Computed values

crystal & system & functional & remark & thermochemical threshold energy at 0 K [eV] \\
\hline
gas-phase dissociative electron attachment e⁻ + Nb(NtBu)(NEt2)2 → Nb(NEt2)2⁻ + NtBu & - & B2GP-PLYP-D3(BJ)//ωB97X-D3(BJ) & not checked against measurements; the double hybrid and the other functionals disagree; spin-contaminated & 5.72 \\
gas-phase electron-impact dissociative ionization e + Hf(GeH$_{3}$)Cl$_{3}$ → HfCl$_{3}$⁺ + GeH$_{3}$ + 2e & - & B2GP-PLYP-D3(BJ)//ωB97X-D3(BJ) & not checked against measurements & 10.53 \\
gas-phase dissociative electron attachment e⁻ + BMe2(O2CH) → BMe2 + O2CH⁻ & - & PBE0-D3(BJ)//ωB97X-D3(BJ) & not checked against measurements & 2.13 \\
gas-phase dissociative ionization e⁻ + GeMe2 → GeMe + CH3⁺ + 2 e⁻ & - & B2GP-PLYP-D3(BJ)//ωB97X-D3(BJ) & not checked against measurements; a structure keeps a stray imaginary mode & 12.46 \\
gas-phase dissociative electron attachment e⁻ + Ir(Me-amd)(C2H4)2 → Ir(C2H4)2⁻ + Me-amd & Me-amd: N,N'-dimethylacetamidinato & ωB97M-V//ωB97X-D3(BJ) & not checked against measurements & 2.73 \\
AlF + O⁺ + 2e⁻ channel in the electron ionization of gas-phase AlOF & - & ωB97M-V//ωB97X-D3(BJ) & not checked against measurements & 17.76 \\
gas-phase dissociative ionization e⁻ + GeEtCl2 → GeEtCl + Cl⁺ + 2 e⁻ & - & PBE0-D3(BJ)//ωB97X-D3(BJ) & not checked against measurements & 15.77 \\
the gas-phase ion-pair formation e⁻ + WF3(OH) → WF2(OH)⁺ + F⁻ + e⁻ & - & r²SCAN-D4//ωB97X-D3(BJ) & not checked against measurements; a ground state's spin is unsure & 9.86 \\
gas-phase dissociative attachment (e + Ti(SiH$_{3}$)$_{4}$ → SiH$_{3}$ + Ti(SiH$_{3}$)$_{3}$⁻) & - & CCSD(T)//ωB97X-D3(BJ) & not checked against measurements; a large triples correction & -0.73 \\
formation of the SiHClBr⁺/H⁻ ion pair in electron collisions with free SiH$_{2}$ClBr molecules & - & CCSD(T)//ωB97X-D3(BJ) & not checked against measurements & 10.84 \\
the gas-phase dissociative ionization e⁻ + AuCl(PH3) → AuCl + PH3⁺ + 2 e⁻ & - & B2GP-PLYP-D3(BJ)//ωB97X-D3(BJ) & not checked against measurements & 12.21 \\
dissociative electron attachment to gas-phase AlClI yielding AlI⁻ + Cl & - & PBE0-D3(BJ)//ωB97X-D3(BJ) & not checked against measurements & 2.60 \\
gas-phase dissociative ionization e⁻ + RuMeCl3 → RuCl3 + CH3⁺ + 2 e⁻ & - & r²SCAN-D4//ωB97X-D3(BJ) & not checked against measurements; a ground state's spin is unsure & 12.08 \\
gas-phase dissociative electron attachment e⁻ + SiI(NMe2) → SiI + NMe2⁻ & - & r²SCAN-D4//ωB97X-D3(BJ) & not checked against measurements & 3.26 \\
the gas-phase ion-pair formation e⁻ + Se(NEtMe)(OH) → Se(OH)⁻ + NEtMe⁺ (rearranged) + e⁻ & - & PBE0-D3(BJ)//ωB97X-D3(BJ) & not checked against measurements & 5.77 \\
GaI$_{2}$ + I⁻ channel of DEA to gaseous GaI$_{3}$ & - & B2GP-PLYP-D3(BJ)//ωB97X-D3(BJ) & not checked against measurements & -0.10 \\
gas-phase dissociative electron attachment e⁻ + GeHMeCl → GeMeCl⁻ + H & - & ωB97M-V//ωB97X-D3(BJ) & not checked against measurements & 0.81 \\
the gas-phase dissociative electron attachment e⁻ + RuCpEt(CO) → RuCpEt⁻ + CO & - & ωB97M-V//ωB97X-D3(BJ) & not checked against measurements; far from the other functionals & 1.63 \\
AsO + Cl⁺ + 2e⁻ channel in the electron ionization of gas-phase AsOCl & - & r²SCAN-D4//ωB97X-D3(BJ) & not checked against measurements & 16.57 \\
gas-phase dissociative electron attachment e⁻ + SiF2(NMe2) → SiF2 + NMe2⁻ & - & r²SCAN-D4//ωB97X-D3(BJ) & not checked against measurements & 1.77 \\
gas-phase electron-impact dissociative ionization e + AlH(SiH$_{3}$) → AlH⁺ + SiH$_{3}$ + 2e & - & ωB97M-V//ωB97X-D3(BJ) & not checked against measurements & 9.59 \\
formation of the CrOF$_{3}$⁺/F⁻ ion pair in electron collisions with free CrOF$_{4}$ molecules & - & PBE0-D3(BJ)//ωB97X-D3(BJ) & not checked against measurements & 9.68 \\
gas-phase dissociative electron attachment e⁻ + ZnCl2(OMe2) → ZnCl(OMe2) + Cl⁻ & - & ωB97M-V//ωB97X-D3(BJ) & not checked against measurements & 1.09 \\
fragmentation of gaseous Si(NiPr$_{2}$) into Si⁻ and NiPr$_{2}$ upon electron attachment & - & r²SCAN-D4//ωB97X-D3(BJ) & not checked against measurements & 2.21 \\
the gas-phase dissociative electron attachment e⁻ + MoO2HCl → MoO2H⁻ + Cl & - & ωB97M-V//ωB97X-D3(BJ) & not checked against measurements & 2.09 \\
reaction ZnCl(NH$_{2}$)(g) + e⁻ → ZnCl(g) + NH$_{2}$⁺(g) + 2e⁻ & - & ωB97M-V//ωB97X-D3(BJ) & not checked against measurements & 14.62 \\
gas-phase dissociative ionization e⁻ + InH(OMe) → In(OMe) + H⁺ + 2 e⁻ & - & ωB97M-V//ωB97X-D3(BJ) & not checked against measurements & 14.34 \\
electron-induced heterolytic dissociation CoI(CO)$_{3}$ → CoI(CO)$_{2}$⁻ + CO⁺ in the gas phase & - & ωB97M-V//ωB97X-D3(BJ) & not checked against measurements; a ground state's spin is unsure; spin-contaminated & 13.42 \\
the gas-phase dissociative ionization e⁻ + SiCl3(Me-amd) → SiCl3⁺ + Me-amd + 2 e⁻ & Me-amd: N,N'-dimethylacetamidinato & B2GP-PLYP-D3(BJ)//ωB97X-D3(BJ) & not checked against measurements & 12.28 \\
dissociative electron ionisation of an isolated MoF$_{2}$ molecule into MoF⁺, atomic fluorine and 2 outgoing electrons & - & CCSD(T)//ωB97X-D3(BJ) & not checked against measurements & 13.27 \\
gas-phase dissociative electron attachment e⁻ + WOCl4(NHMe2) → WOCl4⁻ + HNMe2 & - & B2GP-PLYP-D3(BJ)//ωB97X-D3(BJ) & not checked against measurements & -2.34 \\
the gas-phase dissociative ionization e⁻ + CFCl2I → CCl2I + F⁺ + 2 e⁻ & - & CCSD(T)//ωB97X-D3(BJ) & - & 21.72 \\